We ran DFT-r2SCAN on RbK5Si6B18 in #8 and found that its atomic volume is 13 Å³/atom.
When CoTi2Te5 in #156 is calculated with r²SCAN+rVV10, the atomic volume is 26 Å³/atom.